[optPBE-vdW] La3As2S(10-10) slab in #164, 11.1 Å film: computed energy gap = 0.00 eV
[hybrid DFT (HSE06)] MgZnGe4O10 in C2: computed energy gap = 4.18 eV
[DFT (r2SCAN)] Nb2Ti2CN3(110) slab in #123, 8.6 Å film: computed energy gap = 0.00 eV
[HISS+SOC] Mg3CaSr2, (110) slab, about 9 Å thick (on the ordered crystal's own axes), with Ba for the outermost Ca: computed energy gap = 0.00 eV
[r²SCANh] InAlGa6As7Sb in #8: computed energy gap = 1.12 eV
[HISS] Hf2Si in #140: computed energy gap = 0.00 eV
[HISS] La3Co3Bi in P63/m: computed energy gap = 0.00 eV
[hybrid DFT (HSE06)] NiCoMo2Si2 in #160: computed energy gap = 0.00 eV